Simulation summary

Formula; Symmetry; System; Method; Remark; Result
HfGa; Pbcm; r2SCAN structure, axes c < b < a; LAK + Boltzmann transport with a constant mean free path; "the same calculation in r2SCAN missed its lab check; so anisotropic that a polycrystal's value can lie far from the mean"; "apparent carrier conc. n_Hall at 295 K (from magnitude of avg. R_H) 1.30 ×10²² cm⁻³; μ_Hall/ℓ (T = 295 K, MFP ℓ in nm) 1.65 cm²/Vs"
amorphous gallium zinc oxide with an atomic Ga:Zn ratio of 2:1; -; "Ga atom (with a share of the trapped electrons; neighbours O at 1.88, 1.89 and 1.90 Å; nearest metal Ga at 2.42 Å; 3.06 Å from the defect) at an O vacancy holding one H (charge -1; as H on metal; the missing O was bonded to 3 Ga; nearest metals Ga at 1.8 Å, Ga at 2.4 Å, Ga at 2.5 Å, Ga at 2.6 Å and Zn at 3.0 Å)"; r²SCAN; "such values missed their lab check; a learned potential made the glass; metals trap two of the electrons, and in HSE06 such forms are almost never as stable as charge +1"; "⁷¹Ga quadrupole coupling constant (C_Q) -11.5 MHz; η (EFG) 0.52"